Computed values

rutile stannic oxide, gallium–fluorine complex (Ga_Sn–F_O), charge +1, spin 1/2, about Cs symmetry, nucleus: Sn with 6 O at 2.02 to 2.21 Å, 2.21 Å from the atom with the most spin by PBEsol on HSE06 geometries (remark: the isotropic part lacks core polarization) => isotropic ¹¹⁹Sn hyperfine coupling a 143 MHz, axial ¹¹⁹Sn hyperfine coupling b (A∥ = a + 2b) 4.11 MHz
monoclinic HfO2 (P21/c), Sn on Hf's site next to interstitial Cu, charge 0, spin 1/2, about C1 symmetry, nucleus: Sn with 5 O at 2.03 to 2.21 Å and 1 Cu at 2.45 Å, part of the defect and with the most spin by DD-PBE0 on HSE06 geometries (remark: this charge is never the stable one; the isotropic part lacks core polarization) => isotropic ¹¹⁹Sn hyperfine coupling a -20142 MHz, axial ¹¹⁹Sn hyperfine coupling b (A∥ = a + 2b) -125 MHz
monoclinic gallia, tin–calcium complex (Sn_Ga–Ca_Ga), charge +1, spin 1/2, on the Ga site with 6 O at a mean 2.00 Å and the Ga site with 6 O at a mean 2.00 Å, about C1 symmetry, nucleus: Sn with 6 O at 2.02 to 2.10 Å, part of the defect, 5.03 Å from the atom with the most spin by r2SCAN on HSE06 geometries (remark: the isotropic part lacks core polarization) => isotropic ¹¹⁹Sn hyperfine coupling a 5.00 MHz, axial ¹¹⁹Sn hyperfine coupling b (A∥ = a + 2b) -0.25 MHz